rhombohedral tetraboron carbide / r2SCAN+rVV10//rev-vdW-DF2 (remark: not checked against measurements) / harmonic formation free energy at 200 °C: -0.051 eV atom⁻¹ / harmonic formation free energy at 300 °C: -0.051 eV atom⁻¹ / harmonic formation free energy at 400 °C: -0.051 eV atom⁻¹
NiBr2 (nickel dibromide) in R-3m, no. 166 / r2SCAN+rVV10//rev-vdW-DF2 (remark: not checked against measurements; open d shells are described poorly without a U) / Gibbs free energy of formation at 200 °C from solid Ni and Br2 gas at 1 bar (harmonic approximation): -0.656 eV atom⁻¹ / Gibbs free energy of formation at 300 °C from solid Ni and Br2 gas at 1 bar (harmonic approximation): -0.604 eV atom⁻¹ / Gibbs free energy of formation at 400 °C from solid Ni and Br2 gas at 1 bar (harmonic approximation): -0.553 eV atom⁻¹
Ni31Si12 in P321 / rev-vdW-DF2 (remark: not checked against measurements) / harmonic formation free energy at 200 °C: -0.484 eV atom⁻¹ / harmonic formation free energy at 300 °C: -0.487 eV atom⁻¹ / harmonic formation free energy at 400 °C: -0.489 eV atom⁻¹
Nb3Br8 (triniobium octabromide) in R-3m, no. 166 / r2SCAN+rVV10//rev-vdW-DF2 (remark: not checked against measurements; open d shells are described poorly without a U) / Gibbs free energy of formation at 200 °C from solid Nb and Br2 gas at 1 bar (harmonic approximation): -1.026 eV atom⁻¹ / Gibbs free energy of formation at 300 °C from solid Nb and Br2 gas at 1 bar (harmonic approximation): -0.963 eV atom⁻¹ / Gibbs free energy of formation at 400 °C from solid Nb and Br2 gas at 1 bar (harmonic approximation): -0.901 eV atom⁻¹
wurtzite AlN in P63mc / rev-vdW-DF2 (remark: not checked against measurements) / Gibbs free energy of formation at 200 °C from solid Al and N2 gas at 1 bar (harmonic approximation): -1.286 eV atom⁻¹ / Gibbs free energy of formation at 300 °C from solid Al and N2 gas at 1 bar (harmonic approximation): -1.232 eV atom⁻¹ / Gibbs free energy of formation at 400 °C from solid Al and N2 gas at 1 bar (harmonic approximation): -1.178 eV atom⁻¹
NbI5 (niobium(V) iodide) in P-1, no. 2 / RPBE//rev-vdW-DF2 (remark: not checked against measurements; has imaginary modes) / Gibbs free energy of formation at 200 °C from solid Nb and I2 gas at 1 bar (harmonic approximation): -0.102 eV atom⁻¹ / Gibbs free energy of formation at 300 °C from solid Nb and I2 gas at 1 bar (harmonic approximation): -0.039 eV atom⁻¹ / Gibbs free energy of formation at 400 °C from solid Nb and I2 gas at 1 bar (harmonic approximation): 0.023 eV atom⁻¹
RuO4 (ruthenium tetraoxide) in P-43n, no. 218 / optB88-vdW//rev-vdW-DF2 (remark: not checked against measurements) / Gibbs free energy of formation at 200 °C from solid Ru and O2 gas at 1 bar (harmonic approximation): -0.505 eV atom⁻¹ / Gibbs free energy of formation at 300 °C from solid Ru and O2 gas at 1 bar (harmonic approximation): -0.444 eV atom⁻¹ / Gibbs free energy of formation at 400 °C from solid Ru and O2 gas at 1 bar (harmonic approximation): -0.384 eV atom⁻¹
ZrP2 in Pnma / rev-vdW-DF2 (remark: not checked against measurements) / harmonic Gibbs free energy of formation at 200 °C from solid Zr and black phosphorus: -1.029 eV atom⁻¹ / harmonic Gibbs free energy of formation at 300 °C from solid Zr and black phosphorus: -1.024 eV atom⁻¹ / harmonic Gibbs free energy of formation at 400 °C from solid Zr and black phosphorus: -1.019 eV atom⁻¹
A15 Mo3Al in Pm-3n / optB88-vdW//rev-vdW-DF2 (remark: not checked against measurements) / harmonic formation free energy at 200 °C: -0.215 eV atom⁻¹ / harmonic formation free energy at 300 °C: -0.212 eV atom⁻¹ / harmonic formation free energy at 400 °C: -0.208 eV atom⁻¹
MoAl5 in P6322 / r2SCAN+rVV10//rev-vdW-DF2 (remark: not checked against measurements) / harmonic formation free energy at 200 °C: -0.240 eV atom⁻¹ / harmonic formation free energy at 300 °C: -0.235 eV atom⁻¹ / harmonic formation free energy at 400 °C: -0.230 eV atom⁻¹
Nb3B4 in Immm, no. 71 / r2SCAN+rVV10//rev-vdW-DF2 (remark: not checked against measurements) / harmonic formation free energy at 200 °C: -0.842 eV atom⁻¹ / harmonic formation free energy at 300 °C: -0.838 eV atom⁻¹ / harmonic formation free energy at 400 °C: -0.834 eV atom⁻¹
Hf7P4 in C2/m, no. 12 / optB88-vdW//rev-vdW-DF2 (remark: not checked against measurements) / harmonic Gibbs free energy of formation at 200 °C from solid Hf and black phosphorus: -1.035 eV atom⁻¹ / harmonic Gibbs free energy of formation at 300 °C from solid Hf and black phosphorus: -1.030 eV atom⁻¹ / harmonic Gibbs free energy of formation at 400 °C from solid Hf and black phosphorus: -1.025 eV atom⁻¹